Within r2SCAN+rVV10, O2 on the bare NiO(100) surface (non-dissociative adsorption, θ = 0.73 nm⁻²) (remark: no Hubbard U) is found to have a distortion energy of the surface on adsorption of 0.03 eV, an adsorbate deformation energy of 0.03 eV, an interaction energy of the deformed adsorbate and surface of -0.57 eV, a non-local dispersion part of the adsorption energy of -0.14 eV, a change in zero-point energy upon adsorption of 0.04 eV and an ω_max of the adsorbate (harmonic) of 1404 cm-1.
MoF6 adsorbed on bare hexagonal La2O3(0001) (coverage 0.83 per nm², intact) was studied in r2SCAN+rVV10 (remark: partly dissociated, with a bond stretched by over 18%; at best metastable, as a reacted form is lower in r2SCAN+rVV10; a bond of the surface opens), where its distortion energy of the surface on adsorption equals 4.02 eV, its adsorbate deformation energy equals 4.68 eV, its interaction energy of the deformed adsorbate and surface equals -11.75 eV and its non-local dispersion part of the adsorption energy equals -0.40 eV.
SiMe4 adsorbed on bare Pd(111) (non-dissociative adsorption, θ = 0.95 nm⁻²) was studied in r2SCAN+rVV10, where its distortion energy of the surface on adsorption equals 0.00 eV, its adsorbate deformation energy equals 0.03 eV, its interaction energy of the deformed adsorbate and surface equals -0.77 eV and its non-local dispersion part of the adsorption energy equals -0.44 eV.
Hf(NEtMe)4 adsorbed on hydroxylated monoclinic HfO2(-111), with 2.3 terminal OH, 2.3 bridging OH and 2.3 H2O per nm² (coverage 0.76 per nm², intact) was studied in r2SCAN+rVV10 (remark: at best metastable, as a reacted form is lower in r2SCAN+rVV10; a bond of the surface opens), where its distortion energy of the surface on adsorption equals 0.86 eV, its adsorbate deformation energy equals 1.50 eV, its interaction energy of the deformed adsorbate and surface equals -3.74 eV and its non-local dispersion part of the adsorption energy equals -1.20 eV.
Within r2SCAN+rVV10, N2 adsorbed on 4H-SiC(0001), with one H on each top Si atom (coverage 1.02 per nm², intact) is found to have a distortion energy of the surface on adsorption of 0.00 eV, an adsorbate deformation energy of 0.00 eV, an interaction energy of the deformed adsorbate and surface of -0.07 eV, a non-local dispersion part of the adsorption energy of -0.06 eV, a change in zero-point energy upon adsorption of 0.01 eV and an ω_max of the adsorbate (harmonic) of 2426 cm-1.
Cl2 adsorbed on the clean β-Si3N4(0001) surface (non-dissociative adsorption, θ = 0.67 nm⁻²) was studied in r2SCAN+rVV10 (remark: the surface is metastable, as it has a lower form; at best metastable, as a reacted form is lower in r2SCAN+rVV10), where its distortion energy of the surface on adsorption equals 0.33 eV, its adsorbate deformation energy equals 0.19 eV, its interaction energy of the deformed adsorbate and surface equals -1.75 eV, its non-local dispersion part of the adsorption energy equals -0.21 eV, its change in zero-point energy upon adsorption equals 0.03 eV and its ω_max of the adsorbate (harmonic) equals 410 cm-1.
Sn(NMe2)4 adsorbed on bare Ni(111) (coverage 1.20 per nm², intact) was studied in r2SCAN+rVV10, where its distortion energy of the surface on adsorption equals 0.25 eV, its adsorbate deformation energy equals 2.70 eV, its interaction energy of the deformed adsorbate and surface equals -6.35 eV and its non-local dispersion part of the adsorption energy equals -1.38 eV.
Within r2SCAN+rVV10, SiHCl3 adsorbate on the clean (111) surface of platinum (non-dissociative adsorption, θ = 0.94 nm⁻²) (remark: at best metastable, as a reacted form is lower in r2SCAN+rVV10) is found to have a distortion energy of the surface on adsorption of 0.00 eV, an adsorbate deformation energy of 0.00 eV, an interaction energy of the deformed adsorbate and surface of -0.69 eV, a non-local dispersion part of the adsorption energy of -0.47 eV, a change in zero-point energy upon adsorption of 0.01 eV and an ω_max of the adsorbate (harmonic) of 2298 cm-1.
Within r2SCAN+rVV10, SiMe2(NMe2)2 adsorbed on fluorinated rutile TiO2(110), with 5.2 terminal F and 5.2 bridging F per nm² (non-dissociative adsorption, θ = 0.87 nm⁻²) (remark: the gap nearly closes, so it's sensitive to the cell and method; the surface is metastable, as it has a lower form) is found to have a distortion energy of the surface on adsorption of 0.34 eV, an adsorbate deformation energy of 0.21 eV, an interaction energy of the deformed adsorbate and surface of -1.81 eV and a non-local dispersion part of the adsorption energy of -0.50 eV.
SiH2(NEt2)2 adsorbed on bare wurtzite ZnO(10-10) (coverage 0.54 per nm², intact) was studied in r2SCAN+rVV10 (remark: partly dissociated, with a bond stretched by over 18%), where its distortion energy of the surface on adsorption equals 1.43 eV, its adsorbate deformation energy equals 4.48 eV, its interaction energy of the deformed adsorbate and surface equals -8.96 eV and its non-local dispersion part of the adsorption energy equals -0.87 eV.
Within r2SCAN+rVV10, aniline adsorbed on bare Ru(10-10) (coverage 1.09 per nm², intact) is found to have a distortion energy of the surface on adsorption of 0.32 eV, an adsorbate deformation energy of 1.26 eV, an interaction energy of the deformed adsorbate and surface of -4.89 eV and a non-local dispersion part of the adsorption energy of -0.86 eV.
NO adsorbate on dimerized Si0.5Ge0.5(100), 2×1 reconstruction, every dimer atom carrying exactly one Cl (non-dissociative adsorption, θ = 0.82 nm⁻²) was studied in r2SCAN+rVV10 (remark: the gap nearly closes, so it's sensitive to the cell and method; one random arrangement of the alloy; at best metastable, as a reacted form is lower in r2SCAN+rVV10), where its distortion energy of the surface on adsorption equals 0.04 eV, its adsorbate deformation energy equals 0.00 eV, its interaction energy of the deformed adsorbate and surface equals -0.17 eV, its non-local dispersion part of the adsorption energy equals -0.11 eV, its change in zero-point energy upon adsorption equals 0.02 eV and its ω_max of the adsorbate (harmonic) equals 1892 cm-1.
CO on Ge(110) terminated by one H atom per surface Ge atom (non-dissociative adsorption, θ = 0.74 nm⁻²) was studied in r2SCAN+rVV10, where its distortion energy of the surface on adsorption equals 0.00 eV, its adsorbate deformation energy equals 0.00 eV, its interaction energy of the deformed adsorbate and surface equals -0.10 eV, its non-local dispersion part of the adsorption energy equals -0.07 eV, its change in zero-point energy upon adsorption equals 0.01 eV and its ω_max of the adsorbate (harmonic) equals 2186 cm-1.
acetylacetone (enol) adsorbed on zinc-blende ZnS(110), with one H2S for each top Zn, a third of them split into SH and H (non-dissociative adsorption, θ = 0.82 nm⁻²) was studied in r2SCAN+rVV10, where its distortion energy of the surface on adsorption equals 0.09 eV, its adsorbate deformation energy equals 0.03 eV, its interaction energy of the deformed adsorbate and surface equals -0.75 eV and its non-local dispersion part of the adsorption energy equals -0.32 eV.
PhNH2 on bare InAs(110) (non-dissociative adsorption, θ = 0.64 nm⁻²) was studied in r2SCAN+rVV10, where its distortion energy of the surface on adsorption equals 0.16 eV, its adsorbate deformation energy equals 0.04 eV, its interaction energy of the deformed adsorbate and surface equals -1.43 eV and its non-local dispersion part of the adsorption energy equals -0.39 eV.
HNMe2 adsorbed on bare diamond(100), with symmetric dimers (2×1) (coverage 0.99 per nm², intact) was studied in r2SCAN+rVV10 (remark: electrons probably enter the slab's conduction band, so it's sensitive to the cell and method), where its distortion energy of the surface on adsorption equals 0.93 eV, its adsorbate deformation energy equals 0.16 eV, its interaction energy of the deformed adsorbate and surface equals -2.17 eV and its non-local dispersion part of the adsorption energy equals -0.40 eV.